Computed values

1. orthorhombic Cu<sub>2</sub>GeS<sub>3</sub> (Imm2), substitutional Pb on the Ge site (Pb<sub>Ge</sub>), 1/5 substitution: PBEsol ΔE<sub>sub</sub> 0.8 eV
2. triclinic Ag<sub>2</sub>ZnSnS<sub>3</sub>Te (P1), substitutional Cl on the Te site (Cl<sub>Te</sub>), 1/5 substitution: MACE-MPA-0 (machine-learned potential) ΔE<sub>sub</sub> -0.8 eV
3. CdSnSCl2 (Cmcm), Se substituting for Cl, 1 in 12: rVV10 ΔE<sub>sub</sub> 2.3 eV
4. orthorhombic Pb<sub>4</sub>SeTe<sub>3</sub> (Pmmm), substitutional Ga on the Pb site (Ga<sub>Pb</sub>) (site 2 of 3), 1/16 substitution: optB86b-vdW (remark: doubtful: it includes the strain energy of another functional's geometry) ΔE<sub>sub</sub> 0.8 eV